Calculations on V_O in amorphous In-Zn-O (In:Zn = 1:3 at. ratio) (EF at the CBM, referenced to ½O2) with r2SCAN (remark: a learned potential made the glass; not checked against measurements) yield a standard deviation over samples of the formation energy at the most stable site (charge +2) of 0.29 eV.

Calculations on an O vacancy in amorphous In-Ga-Zn oxide (In:Ga:Zn = 1:1:4) (Fermi level at the conduction band minimum, against ½O2) with HSE06 (relaxed in HSE06) (remark: a learned potential made the glass; not checked against measurements) yield a standard deviation over samples of the formation energy at the most stable site (charge +2) of 0.19 eV.